{"formula": "MnCo5Pt2", "sg": "I4/mmm, #139", "xc": "DFT (r2SCAN)", "bulk modulus B_0 [GPa]": 195}
{"formula": "Be4IrAl", "sg": "F-43m", "xc": "DFT (PBEsol)", "bulk modulus B_0 [GPa]": 190}
{"formula": "ScMnNiPt", "sg": "F-43m, #216", "xc": "MACE-MPA-0 (machine-learned potential)", "bulk modulus B_0 [GPa]": 139}
{"formula": "Na3Li3TePo2", "sg": "Imm2, #44", "xc": "DFT (PBEsol)", "bulk modulus B_0 [GPa]": 21}
{"formula": "In2AlP2Bi", "sg": "P-3m1, #164", "xc": "DFT (PBEsol)", "bulk modulus B_0 [GPa]": 69}
{"formula": "Sr6Pb2SO", "sg": "Fm-3m, #225", "xc": "SOGGA11", "bulk modulus B_0 [GPa]": 29}
{"formula": "HfNi6Al", "sg": "P4/mmm, #123", "xc": "DFT (PBEsol)", "bulk modulus B_0 [GPa]": 203}
{"formula": "Rb2ZnH4", "sg": "I4/mmm, #139", "xc": "DFT (PBEsol)", "bulk modulus B_0 [GPa]": 20}